Calculations on FeGeO6H6 (P1) with r2SCAN0 yield a calculated band gap of 4.54 eV.
With BLYP, we obtain for B1 potassium fluoride (remark: of the electrons alone, at long wavelengths) a refractive index of 1.39 and a birefringence of 0.000. As measured, it has a refractive index of 1.36 (rocksalt, single crystal).
Calculations on orthorhombic aluminum tungstate with HSE06 yield a formation energy of -2.44 eV per atom.
With LDA, we obtain for K4GeP4S12 (C2/c) a formation energy of -0.69 eV per atom.